First-principles data

At the GGA-PBEsol level, Sn substituting for Zn in Ir2Zn2Ga in P4/mbm (1 in 12) shows a substitution energy of 0.31 eV.
At the r2SCAN+rVV10 level, nickel replacing iridium in La2Ir3Ga in #166 (1 in 12) shows a substitution energy of 0.72 eV.
At the HSE level, selenium replacing sulfur (next to 1 Ge) in Ag2GeS3 in #36 (1 in 24) (remark: doubtful: it includes the strain energy of another functional's geometry) shows a substitution energy of 0.12 eV.
At the HSE level, Hf substituting for Sc in LaLuSc2O6 in Imm2 (1 in 6) (remark: doubtful: it includes the strain energy of another functional's geometry) shows a substitution energy of 2.15 eV.